[HSE06 (relaxed in HSE06) + transition-state theory with r2SCAN prefactors] H_i in low-density a-InGaZnO4 (ρ = 5.53 g/cm³), mean over sites (remark: a learned potential made the glass; not checked against measurements): lg(k/s⁻¹) of the lowest-barrier H⁺ hop to a different O at 100 °C, charge state +1 = 5.0, lg(k/s⁻¹) of the lowest-barrier H⁺ hop to a different O at 250 °C, charge state +1 = 7.2, lg(k/s⁻¹) of the lowest-barrier H⁺ hop to a different O at 400 °C, charge state +1 = 8.4
[r2SCAN + transition-state theory] O vacancy with two H inside, in amorphous InGaO (cation ratio In:Ga = 1:1), mean over sites (remark: a learned potential made the glass; not checked against measurements): log10 of the jump rate in Hz at 100 °C, lowest-barrier H hop between metal neighbours, charge state 0 = -4.9, log10 of the jump rate in Hz at 250 °C, lowest-barrier H hop between metal neighbours, charge state 0 = 0.3, log10 of the jump rate in Hz at 400 °C, lowest-barrier H hop between metal neighbours, charge state 0 = 3.2